{"formula": "hexagonal AlPd2Ba", "sg": "P6_3/mmc", "xc": "DFT-r2SCAN", "Im ε_inter at ħω = 3 eV": 7.6, "Im ε_inter at ħω = 5 eV": 3.6}
{"formula": "tetragonal Pd4Ba2Ge3As", "sg": "P-4m2", "xc": "DFT-r2SCAN", "remark": "metallic, and in good metals electrons carry most of the heat", "Pugh ratio (K/G)": 2.81, "longitudinal speed of sound [km/s]": 3.87, "transverse speed of sound [km/s]": 1.90, "vm [km/s]": 2.13, "characteristic Debye temperature Θ [K]": 229, "minimum lattice thermal conductivity κ_min [W m-1 K-1]": 0.56}
{"formula": "K3NaPu2O9", "sg": "P-3m1", "xc": "r2SCAN+U", "NN Pu–O separation [Å]": 1.91, "NN Na–O separation [Å]": 2.35, "NN K–O separation [Å]": 2.96}
{"formula": "rhombohedral ZnCu8Ca3", "sg": "R3m", "xc": "DFT-r2SCAN", "plasma frequency [eV]": 3.73, "rms electron group velocity at EF [×10⁵ m/s]": 4.30, "electrical resistivity times electron MFP [×10⁻¹⁶ Ω m²]": 17.1, "ωp,min [eV]": 3.25, "maximum plasma frequency [eV]": 4.55, "ρλ product along the best axis [×10⁻¹⁶ Ω m²]": 12.6}
{"formula": "rhombohedral Y8GeAs3Te3", "sg": "R-3m", "xc": "r2SCAN+rVV10", "NN Y–As separation [Å]": 2.84, "NN Y–Ge separation [Å]": 2.87, "NN Y–Te separation [Å]": 3.08}
{"formula": "CuMg2IrO6", "sg": "P1", "xc": "DFT-HSE06", "theoretical band gap [eV]": 1.54}
{"formula": "orthorhombic SnGdGe", "sg": "Cmcm", "xc": "DFT-r2SCAN", "average volume of gadolinium atoms by Bader partitioning [Å3]": 18.9, "average volume of tin atoms by Bader partitioning [Å3]": 28.6, "average volume of germanium atoms by Bader partitioning [Å3]": 25.7}
{"formula": "triclinic Np3FeK2O12", "sg": "P-1", "xc": "r2SCAN+U", "average volume of potassium atoms by Bader partitioning [Å3]": 22.6, "average volume of iron atoms by Bader partitioning [Å3]": 7.5, "average volume of neptunium atoms by Bader partitioning [Å3]": 14.1, "average volume of oxygen atoms by Bader partitioning [Å3]": 16.3}